Calculated properties

G0W0@ωB97X-D3(BJ)//ωB97X-D3(BJ) predicts that gaseous SnEt3Cl (name: chlorotriethyltin) (remark: not checked against measurements) has a binding energy of occupied level 8 counted down from the HOMO, degenerate levels counted once of 15.9 eV, a binding energy of occupied level 9 counted down from the HOMO, degenerate levels counted once of 20.3 eV, a binding energy of occupied level 10 counted down from the HOMO, degenerate levels counted once of 23.9 eV, a binding energy of occupied level 11 counted down from the HOMO, degenerate levels counted once of 24.0 eV and a binding energy of occupied level 12 counted down from the HOMO, degenerate levels counted once of 24.1 eV.
rev-vdW-DF2 predicts that an ordered monolayer of the carboxylic acid C19H38O2 (R-COOH → RCOO* + ½ H2, R = octadecyl) on bare WC(0001), ending in W (5.47 molecules/nm², 2 per cell) (remark: a carboxylate has bent over, and binds through its carbon too) has a tail gauche bond count of 0 per cell, an average number of molecule–surface bonds of 3.5 per molecule, an average distance from the adsorbate's O to the surface W atoms it is bonded to of 2.07 angstrom and an average distance from the adsorbate's C to the surface W atoms it is bonded to of 2.50 angstrom.